* Ni2AuAgSb4 (space group P2/m): WC volume 20 Å³ per atom
* Ga<sub>2</sub>BPAs<sub>2</sub> (space group No. 44), +2% biaxial strain in the (001) plane: HSE06 hybrid DFT volume 19 Å³ per atom
* Rh<sub>3</sub>Ni<sub>7</sub> (space group No. 12), +1% biaxial strain in the (100) plane: MACE-MPA-0 (machine-learned potential) volume 12 Å³ per atom
* Sn5C4O (space group Immm), +3% biaxial strain in the (001) plane: MACE-MPA-0 (machine-learned potential) volume 14 Å³ per atom
* Hf4Ni4TlInSb2 (space group I-4): DFT (PBEsol) volume 18 Å³ per atom
* YSc<sub>4</sub>InN<sub>6</sub> (space group No. 156): HSE06 hybrid DFT volume 12 Å³ per atom
* Cu<sub>2</sub>HgSnSeTe<sub>3</sub> (space group No. 8): r2SCAN meta-GGA volume 29 Å³ per atom
* FeRhNi<sub>2</sub> (space group No. 123): PET-OMat-S (machine-learned potential) volume 12 Å³ per atom